DFT results

Compound & Space group & Method & Calculated E$_g$ [eV] \\
\hline
Y2MgSe4 & Fd-3m & HSE06 & 2.2 \\